Computed values

Within r2SCAN+rVV10, GaIn3Pt4Nb3Ta (I222) is found to have a density ρ of 11.73 g cm⁻³, a formation energy ΔEcp relative to the most competing phases of 55 meV/atom and a cohesive energy (E_coh) of 5.90 eV atom⁻¹.
Li6AlTa24Se49 (Cm) was studied in r2SCAN+rVV10, where its density ρ equals 6.74 g cm⁻³, its formation energy ΔEcp relative to the most competing phases equals 50 meV/atom, its cohesive energy (E_coh) equals 5.29 eV atom⁻¹ and its DOS at EF equals 0.35 per eV per atom.